Simulation summary

[r2SCAN with HSE06 band edges + a polaron self-interaction correction] ZnInGaO4 [R3m], Ba_Zn: ZPL of the conduction-band-to-defect transition (initial charge state +1) = 2.62 eV, lattice relaxation energy for electron capture by the +1 charge state = 0.85 eV, average vibrational quantum for electron capture by a centre of charge +1 = 43 meV, Huang–Rhys factor S (lower bound, electron capture, q = +1) = 19.8, classical activation energy for non-radiative electron capture by a centre of charge +1 = 0.92 eV, 300 K emission peak width (FWHM) for capture of a CBM electron by the +1 charge state = 0.55 eV
[r2SCAN with HSE06 band edges] α-Si3N4, Ta_i (remark: a lower state may be missing): ZPL of the conduction-band-to-defect transition (initial charge state +2) = 3.35 eV, lattice relaxation energy for electron capture by the +2 charge state = 0.53 eV, average vibrational quantum for electron capture by a centre of charge +2 = 82 meV, Huang–Rhys factor S (lower bound, electron capture, q = +2) = 6.5, classical activation energy for non-radiative electron capture by a centre of charge +2 = 3.77 eV, 300 K emission peak width (FWHM) for capture of a CBM electron by the +2 charge state = 0.51 eV
[DD-RSH-CAM] 2H-WSe2 [P6_3/mmc], Mn_i (remark: a lower state may be missing; this method missed its lab check on levels): no-phonon line energy for hole trapping by the defect in charge state +1 = 0.97 eV, lattice reorganization energy λ (h⁺ capture, initial q = +1) = 0.02 eV, emission peak energy for radiative hole capture in charge state +1 = 0.95 eV, emission bandwidth at 300 K for hole capture by a center of charge +1 = 0.07 eV
[HSE06] zinc-blende InP [F-43m], Au on In's site (remark: may be too deep): no-phonon line energy for hole trapping by the defect in charge state -2 = 0.88 eV, lattice reorganization energy λ (h⁺ capture, initial q = -2) = 0.13 eV, average phonon energy ⟨ħω⟩ for hole trapping at a defect of charge -2 = 24 meV, Huang–Rhys factor S (lower bound, hole capture, q = -2) = 5.5, classical nonradiative hole-trapping barrier (defect charge -2 before capture) = 1.03 eV, emission peak energy for radiative hole capture in charge state -2 = 0.74 eV
[r2SCAN with HSE06 band edges] 4H-SiC, In_C, 2b site, CN = 4 (Si), d_avg = 1.88 Å (remark: this method missed its lab check on levels): no-phonon line energy for hole trapping by the defect in charge state -1 = 2.22 eV, lattice reorganization energy λ (h⁺ capture, initial q = -1) = 0.31 eV, average phonon energy ⟨ħω⟩ for hole trapping at a defect of charge -1 = 82 meV, Huang–Rhys factor S (lower bound, hole capture, q = -1) = 3.8, classical nonradiative hole-trapping barrier (defect charge -1 before capture) = 2.92 eV, emission bandwidth at 300 K for hole capture by a center of charge -1 = 0.39 eV
[DD-RSH-CAM] Si2ON2 [Cmc2_1], W_Si: ZPL of the conduction-band-to-defect transition (initial charge state +1) = 4.36 eV, lattice relaxation energy for electron capture by the +1 charge state = 0.97 eV, average vibrational quantum for electron capture by a centre of charge +1 = 115 meV, Huang–Rhys factor S (lower bound, electron capture, q = +1) = 8.5, classical activation energy for non-radiative electron capture by a centre of charge +1 = 2.94 eV, emission peak energy for radiative electron capture in charge state +1 = 3.39 eV
[r2SCAN with HSE06 band edges] MgAl2O4 spinel [Fd-3m], B on O's site (remark: an unsure finite-size correction): no-phonon line energy for hole trapping by the defect in charge state +2 = 3.76 eV, lattice reorganization energy λ (h⁺ capture, initial q = +2) = 1.53 eV, average phonon energy ⟨ħω⟩ for hole trapping at a defect of charge +2 = 86 meV, Huang–Rhys factor S (lower bound, hole capture, q = +2) = 17.8, classical nonradiative hole-trapping barrier (defect charge +2 before capture) = 0.81 eV, emission bandwidth at 300 K for hole capture by a center of charge +2 = 0.88 eV
[HSE06] 2H-MoSe2, B_Se: ZPL of the conduction-band-to-defect transition (initial charge state 0) = 1.19 eV, lattice relaxation energy for electron capture by the 0 charge state = 0.08 eV, average vibrational quantum for electron capture by a centre of charge 0 = 53 meV, Huang–Rhys factor S (lower bound, electron capture, q = 0) = 1.6, classical activation energy for non-radiative electron capture by a centre of charge 0 = 3.61 eV, emission peak energy for radiative electron capture in charge state 0 = 1.10 eV
[HSE06] macedonite (PbTiO3), Co_Ti (remark: this method missed its lab check on levels): ZPL of the conduction-band-to-defect transition (initial charge state -1) = 1.80 eV, lattice relaxation energy for electron capture by the -1 charge state = 1.15 eV, average vibrational quantum for electron capture by a centre of charge -1 = 74 meV, Huang–Rhys factor S (lower bound, electron capture, q = -1) = 15.6, classical activation energy for non-radiative electron capture by a centre of charge -1 = 0.09 eV
[HSE06] m-HfO2, Mo_Hf: ZPL of the conduction-band-to-defect transition (initial charge state +1) = 3.10 eV, lattice relaxation energy for electron capture by the +1 charge state = 1.07 eV, average vibrational quantum for electron capture by a centre of charge +1 = 81 meV, Huang–Rhys factor S (lower bound, electron capture, q = +1) = 13.2, classical activation energy for non-radiative electron capture by a centre of charge +1 = 0.95 eV, emission peak energy for radiative electron capture in charge state +1 = 2.02 eV
[HSE06] diamond-cubic Ge [Fd-3m], interstitial Mo (remark: an unsure finite-size correction; a lower state may be missing; this method missed its lab check on levels): no-phonon line energy for hole trapping by the defect in charge state 0 = 0.39 eV, lattice reorganization energy λ (h⁺ capture, initial q = 0) = 0.10 eV, emission peak energy for radiative hole capture in charge state 0 = 0.29 eV, emission bandwidth at 300 K for hole capture by a center of charge 0 = 0.17 eV
[DD-RSH-CAM] alpha-AlF3 [R-3c], Cu_i (remark: a lower state may be missing; this method missed its lab check on levels): ZPL of the conduction-band-to-defect transition (initial charge state +2) = 8.43 eV, lattice relaxation energy for electron capture by the +2 charge state = 2.05 eV, average vibrational quantum for electron capture by a centre of charge +2 = 64 meV, Huang–Rhys factor S (lower bound, electron capture, q = +2) = 32.3, classical activation energy for non-radiative electron capture by a centre of charge +2 = 4.95 eV, emission peak energy for radiative electron capture in charge state +2 = 6.38 eV